DFT results

Q: What does rev-vdW-DF2 give for the reaction cyclo[CH2CH2CH2CHCHCH]* → chd* + H* on Rh(111) (chd: 1,3-cyclohexadiene)?
A: The length of the breaking C-H bond in the transition state is 1.48 Å, the rigid-slab imaginary frequency at the first-order saddle point, given as a positive number is 829 cm-1, the q_ads(TS), net Bader charge is -0.05 e and the ZPE difference between transition state and initial state is -0.14 eV.

Task: estimate the PBEsol on rescaled r2SCAN geometries result for a free-standing 1.86 nm thick (111) film of Cu (Fm-3m) (9 atomic layers, with 9 O atoms/nm² adsorbed in an ordered layer on the top face) (remark: functionals differ widely on its moments).
Answer: largest local magnetic moment on any atom 0.00 μ_B

Task: estimate the HSE06 ΔSCF on r2SCAN+rVV10 geometries result for a B atom (in BCl2; bonded to 2 Cl, and to N of the surface) of reacted BCl3 (split into BCl2 (on Al and N) and Cl (on Al)) on bare, unpassivated (10-10) AlN (adsorbed at an areal density of 1.08/nm²) (remark: not checked against measurements; other products may be lower; less sure, as electrons probably drifted into a level that the hole pulls down).
Answer: ΔEB(B 1s) relative to B bound to 3 Cl in BCl₃(g) -1.89 eV

Task: estimate the r²SCAN result for a Zn atom (bonded to 4 O; to 5 O without the defect; 3.61 Å from the defect) at interstitial H (charge -1; as a hydroxyl; nearest metals Ga at 2.4 Å, In at 2.6 Å, In at 2.8 Å, Ga at 2.8 Å and In at 2.8 Å) in amorphous InGaZnO4 of low density (5.53 g/cm³) (remark: such values missed their lab check; a learned potential made the glass; the structure isn't a minimum in HSE06; metals trap two of the electrons, and in HSE06 such forms are almost never as stable as charge +1; includes a lasting rearrangement of the glass).
Answer: ⁶⁷Zn NQCC (C_Q) 12.4 MHz and quadrupolar asymmetry parameter ηQ 0.82

Task: estimate the PBEsol result for Sc-substituted wurtzite GaN (50% cation-site substitution) ((0001) thin film under -2% biaxial strain, one quasirandom Ga₂₄Sc₂₄N₄₈ supercell, monodomain state) (remark: not checked against measurements).
Answer: elastic tensor component C11 263 GPa, elastic tensor component C12 151 GPa, elastic tensor component C13 131 GPa, elastic tensor component C33 194 GPa and elastic tensor component C44 64 GPa

Task: estimate the ωB97M-V//ωB97X-D3(BJ) result for the gas-phase dissociation Rh(CO)(PMe3)⁺ → Rh(PMe3)⁺ + CO (remark: not checked against measurements).
Answer: dissociation energy D_0 1.56 eV

Task: estimate the HSE06 ΔSCF on r2SCAN+rVV10 geometries result for an F atom (bonded to Mo; accepting an H bond from O; F-Mo 1.95 Å) of intact adsorbed MoF6 on amorphous Al2O3 with 7.2 OH per nm² (coverage 0.90 per nm²) (remark: its lab check passed, but had no case like this; one small patch, and a learned potential made the glass; the surface is metastable, as it has a lower form; includes a rearrangement of the slab; at best metastable, as a reacted form is lower; a bond of the surface opens).
Answer: F 1s BE (vs. E_vac of the adsorbate-free surface, one-point calibration to experiment) 689.54 eV

Task: estimate the r2SCAN+rVV10 result for a (110) slab in vacuum with 12 cation layers cleaved from bulk rock-salt MgO (space group Fm-3m) (no adsorbates) (remark: the same calculation in HSE06 missed its lab check; the k-mesh can miss a band edge).
Answer: mean bulk-based ionization potential (IP) of the top and bottom surfaces 5.84 eV

Q: What does r2SCAN+rVV10 give for the band of the antisymmetric Ge-H stretch of GeH3 bonded to Ge (4 modes per cell) at the reacting site after the step Ge2H6(g) → GeH3* + GeH3* (at the two atoms of one dimer (bare Ge and bare Ge)) on (001) face of silicon (2×1 structure, rest of the surface covered with H) (slab model with a cell area of 2.4 nm²) (remark: the product may have lower forms)?
A: The harmonic vibrational frequency of the band's lowest mode is 2137 cm-1 and the highest harmonic frequency in the band is 2147 cm-1.

Q: What does r2SCAN+rVV10 give for OH/fluorinated rutile-SnO₂(110) (F_t 4.7 nm⁻², F_br 4.7 nm⁻²) (0.78 intact molecules per nm²) (remark: not checked against measurements; depends on the slab's thickness)?
A: The adsorbate binding energy Eb (more negative = stronger binding) is -0.63 eV.

Q: What does RPBE//r2SCAN+rVV10 give for the reaction O-H* + HfCp2Me2 → O-Hf(C5H5)2Me* + CH4 (first ligand exchange) on α-cristobalite SiO2(101) with 4.9 single silanols per nm² (1.63 nm² cell) (remark: r2SCAN+rVV10 missed its lab check on barriers)?
A: The forward reaction barrier from the adsorbed state is 0.67 eV, the transition state energy with respect to the isolated reactants is 0.95 eV, the reverse activation barrier measured from the adsorbed final state is 2.56 eV and the effective energy barrier including the desorption step (largest climb from any state to any later state) is 0.95 eV.

Q: What does HSE06-D3(BJ)//r2SCAN+rVV10 give for an inhibitor layer of (dimethylamino)trimethylsilane (bound by SiMe3(NMe2) + H* → SiC3H9* + C2H7N) on amorphous Ta₂O₅ with 4.7 OH/nm² (1.27 nm² periodic slab model) (remark: r2SCAN+rVV10 missed its lab check on layers' densities and losses; one patch of a glass that a learned potential made; the slab has a lower form)?
A: The saturation coverage θ_sat (filled until no sites remain or further molecules gain over 0.9 eV less than the first) is 3.9 molecules per nm².

Task: estimate the LDA + Landauer transport result for the Σ13 (431)[-111] symmetric tilt grain boundary in CsCl-type RuAl (remark: the same calculation in r2SCAN missed its lab check on pure metals' clean boundaries; its magnetic state is unsure).
Answer: spin-resolved specific resistance (spin up) 2.10 fΩ m² and specific resistance, ↓ spin channel only 2.10 fΩ m²

Task: estimate the r²SCAN result for interstitial H in non-crystalline In-Zn oxide of metal ratio In:Zn = 1:2 (number of atoms: 156, sample index: 6, Fermi level: CBM, reference: ½H₂) (remark: a learned potential made the glass; not checked against measurements).
Answer: E_f at the most stable site (q = +1) -1.32 eV and formation energy of the charge -1 defect at its most stable site, with only hydrides counted in the -1 state 0.87 eV

Task: estimate the BEEF-vdW on rev-vdW-DF2 geometries result for an ordered monolayer of the thiol C11H24S (R-SH → RS* + ½ H2, R = undecyl) on unmodified ruthenium (0001) (grafting density 3.97 molecules/nm², 1 per simulation cell) (remark: not checked against measurements).
Answer: monolayer formation energy per molecule from the uncoated substrate and the vapor (negative values favorable) -2.44 eV and WF of the uncoated surface 5.23 eV

Task: estimate the optB86b-vdW on r2SCAN geometries result for Zn diffusion by exchange with a vacancy in cubic NiAl (nickel monoaluminide) (Pm-3m, no. 221) (Ni sublattice, paired with V_Ni, rich limits at the elemental references or the onset of spontaneous vacancy formation, other compounds not considered) (remark: the same calculation in r2SCAN missed its lab check; an upper bound; diffusion in real samples may be far faster).
Answer: activation energy of diffusion with equilibrium vacancies, Ni-rich 3.56 eV and activation energy of diffusion with equilibrium vacancies, Al-rich 2.50 eV

Q: What does PW6B95-D3(BJ)//ωB97X-D3(BJ) give for the pre-reactive complex for the protonolysis reaction BBr₃ + N₂H₄ → BBr₂NHNH₂ + HBr in the gas phase (spin-zero state) (remark: not checked against measurements)?
A: The enthalpy at 298 K with respect to the infinitely separated reactants is -132.7 kJ mol⁻¹.

Q: What does rev-vdW-DF2 give for the reaction SiH3SiH2* → SiH3* + SiH2* on Si-terminated NiSi2(111)?
A: The Si–Si separation in the transition state of the bond undergoing scission is 2.53 Å, the rigid-slab imaginary frequency at the first-order saddle point, given as a positive number is 136 cm-1, the q_ads(TS), net Bader charge is 0.12 e and the ZPE difference between transition state and initial state is -0.03 eV.

Q: What does r²SCAN give for the (111) generalized stacking fault at the midpoint of the 1/6[11-2] shear in an fcc Al₀.₈₃₃Ag₀.₁₆₇ random solid solution (segregation-free) (remark: rough)?
A: The dilation normal to the fault plane is 0.07 Å.

Q: What does optB88-vdW//rev-vdW-DF2 give for Ir(CO) on CO-precovered Ir(111) (5.8 CO/nm²) (periodic surface cell of 1.03 square nanometres) (remark: the same calculation in rev-vdW-DF2 missed its lab check on clean surfaces)?
A: The formation energy referenced to solid Ir and gas-phase CH₄, H₂O and H₂ is 2.31 eV and the shift in adsorption energy vs. the clean surface (positive if weaker) is 0.19 eV.

Q: What does ωB97M-V/SMD//B3LYP-D4 give for the wet-etch step in which aqueous OH⁻ breaks the Ga-P bond of the GaP cluster model Ga(OH)₂(H₂O)-PH₂ (1 further explicit water, etchant at 1 mol/L, hydrolysis) (remark: this method missed its lab check; in ωB97M-V/SMD it lies below a neighboring minimum, so is no barrier from that side; includes the metal's uptake of water; the metal may hold too few waters; with so few waters the separated reactants lie too high, so the etchant seems too reactive)?
A: The relative Gibbs energy of TS2 (hydrogen transfer, 25 °C, separated reactants as zero) is -1.5 kJ mol⁻¹.

Q: What does r2SCAN with HSE06 band edges give for Ta in an interstitial position (Taᵢ) in monoclinic ordered Ga₀.₁₂₅Al₀.₈₇₅N (Cm, no. 8) (ordered alloy) (remark: a lower state may be missing; spin-orbit coupling matters here, and is left out; less sure for a partly filled d or f shell; an unsure finite-size correction; the host's gap may be too narrow; the guest may have taken a host atom's site)?
A: The ε(+5/+4) − Ev is 1.25 eV, the Ec − ε(+5/+4) is 3.98 eV, the ε(+4/+3) − Ev is 1.67 eV and the Ec − ε(+4/+3) is 3.56 eV.

Q: What does RPBE//rev-vdW-DF2 give for TiI₃ on the γ-TiAl(110) surface terminated by Al (remark: the same calculation in rev-vdW-DF2 missed its lab check)?
A: The adsorption energy ΔE_ads (exothermic negative) is -1.87 eV and the E_f [reference phases: Ti(s), HI(g), H₂(g)] is -4.47 eV.

Q: What does r²SCAN give for an In atom (bonded to 5 O; 3.93 Å from the defect) at an O vacancy holding one H (charge -1; as H on metal; the missing O was bonded to 1 In, 1 Ga and 1 Zn; nearest metals Ga at 1.4 Å, In at 1.8 Å, Zn at 2.2 Å, In at 3.2 Å and Zn at 3.3 Å) in amorphous mixed oxide of indium, gallium and zinc in the atomic proportions 4:2:3 (remark: not checked against measurements; a learned potential made the glass; it may ionize in a larger cell; metals trap two of the electrons, and in HSE06 such forms are almost never as stable as charge +1; without the cell's charged background, about 0.2 eV higher per unit of positive charge; with the core hole its sign may differ)?
A: The initial-state In 1s binding energy relative to the average for indium in the defect-free film is 0.21 eV and the initial-state In 1s core-level binding energy shift relative to the same atom in the defect-free structure is 0.01 eV.

Q: What does PBE0-D3(BJ)//ωB97X-D3(BJ) give for gaseous BOF2 (name: difluorooxoboron) (remark: not checked against measurements)?
A: The vertical ionisation energy (VIE) is 13.83 eV, the adiabatic ionization potential is 13.11 eV, the EA (vertical) is 2.97 eV, the electron affinity (adiabatic) is 3.53 eV and the anion VDE is 4.15 eV.

Task: estimate the ωB97M-V//PBE0-D3(BJ) result for the gas-phase reaction RuCpEt(CO)2 → RuCp(CO)2 + Et (remark: not checked against measurements).
Answer: reaction enthalpy for bond cleavage at 298 K 218.6 kJ mol⁻¹, ΔG_rxn at 298 K and 1 bar 160 kJ mol⁻¹, ΔG_rxn at 500 K and 1 bar 119 kJ mol⁻¹ and ΔG_rxn at 700 K and 1 bar 79 kJ mol⁻¹

Q: What does PBE0-D3(BJ) give for gaseous WOBr?
A: The permanent electric dipole moment is 1.47 D, the HOMO energy is -6.89 eV, the calculated HOMO-LUMO gap (E_LUMO − E_HOMO) is 3.78 eV, the zero-point vibrational energy (ZPVE) is 8.4 kJ mol⁻¹ and the absolute entropy at 298 K and standard pressure is 320 J/(mol K).

Task: estimate the HSE06 on r2SCAN geometries result for heavily phosphorus-doped 3C-SiC (F-43m, doping concentration 3.0×10²¹ cm⁻³, 6.25% Si-site substitution) (periodically repeated neutral dopants, lattice constants fixed at the undoped r2SCAN values, no SOC) (remark: not checked against measurements).
Answer: host-core-aligned shift of the valence band maximum (VBM) with doping -0.098 eV, VBM spectral weight 98 %, P contribution to the valence band maximum 1.7 %, energy shift of the bottom of the conduction band on doping, with the cores of the host atoms lined up -0.175 eV, spectral weight retained by the conduction band edge 99 % and P share of the CB edge 7.5 %

Task: estimate the r²SCAN result for an H atom (neighbours Ga at 1.71 Å (which has 3 O), In at 1.99 Å (5 O); nearest O at 2.65 and 2.70 Å) at an O vacancy holding one H (charge 0; as H on metal; the missing O was bonded to 1 In and 2 Ga; nearest metals Ga at 1.6 Å, Ga at 1.9 Å, In at 2.5 Å, Zn at 3.3 Å and In at 3.5 Å) in amorphous In-Ga-Zn oxide (In:Ga:Zn = 1:3:2) (remark: a learned potential made the glass; it may ionize in a larger cell; this form is never the stable one in HSE06).
Answer: l = 0 component of the spin population in the atom's PAW augmentation sphere 0.041 electrons

Task: estimate the r2SCAN ΔSCF on r2SCAN+rVV10 geometries result for an N atom (bonded to 2 C and Hf) of intact adsorbed Hf(NMe2)4 on Mo(110) (clean surface) (adsorbed at an areal density of 0.89/nm²) (remark: its lab check passed, but had no case like this; the hole is probably overscreened in this small cell; a charge-transfer final state, so the main line may lie higher).
Answer: EB(N 1s) (EF = 0, calibrated to one experimental line) 398.33 eV

Task: estimate the BEEF-vdW on rescaled rev-vdW-DF2 geometries result for Cl at a subsurface interstitial site of Al-terminated Al₃Ta(110) (1.4 Cl nm⁻², minimum-energy site for 2.15 Å ≤ depth ≤ 5 Å) (remark: the same calculation in rev-vdW-DF2 missed its lab check on pure metals; metastable, as a structure with a displaced host atom lies over 1 eV lower).
Answer: absorption energy E_abs of Cl referenced to HCl(g) − 1/2 H₂(g) (negative when exothermic) 5.63 eV and E_rel with respect to Cl_ads 7.16 eV

Q: What does scalar-relativistic Hartree-Fock give for a free pair of neutral cobalt and arsenic atoms (lowest-energy spin-unrestricted solution found) (remark: unlike r2SCAN's)?
A: The excess of α over β electrons at an interatomic distance of 2 Å is 2.